Computed values

CsMgScSe2S (P21/m) by HSE06 hybrid DFT -> calculated least direct gap 2.80 eV, calculated band gap with spin-orbit coupling 2.73 eV
TiBeGa (P63/mmc), (11-20) surface by r2SCAN meta-GGA -> work function 4.75 eV
ZnSi3C2N2 (P-4m2) by G0W0 with spin-orbit coupling -> calculated band gap 3.33 eV
HfIn4Lu15N20H (R3m) by r2SCAN meta-GGA -> volume 12.8 Å³/atom
ZnNi2Mn (Fm-3m) by r2SCAN meta-GGA -> bulk modulus 163 GPa
ZnNiIn4Al4F30 (P-1) by r2SCAN+rVV10 -> volume 11.7 Å³/atom
ZrAu4Al2 (I4/mmm), (110) surface by r2SCAN meta-GGA -> work function 4.47 eV
W2Ti2N3 (I4/mmm) by r2SCAN meta-GGA -> energy of formation -1.09 eV/atom
Sn2Ru8Fe2Ti5Si3 (R-3m) by r2SCAN+rVV10 -> largest atomic moment 0.76 μB, magnetisation 0.00 T, lead of parallel spins over the best other order -11 meV per magnetic atom
ZrAcO2N (Pnma) by r2SCAN meta-GGA -> electronic permittivity 6.15, lowest optical vibration at Γ 57 cm⁻¹, highest vibration at Γ, with the longitudinal shift 764 cm⁻¹
GdHg8P15 (P1) by r2SCAN+rVV10 -> density 6.86 g/cm³, energy above competing phases 123 meV/atom, cohesive energy 2.68 eV/atom
HfGeSe (P4/nmm) by r2SCAN+rVV10 -> bulk modulus 122 GPa
SnCoMn (P4/nmm) by r2SCAN meta-GGA -> volume 16.6 Å³/atom
Al3AgSc (Cmmm) by r2SCAN meta-GGA -> energy of formation -0.23 eV/atom
TaMgLaPbO6 (R3) by r2SCAN meta-GGA -> calculated band gap 3.98 eV
La4N3F (Cmmm) by r2SCAN meta-GGA -> calculated band gap 0.00 eV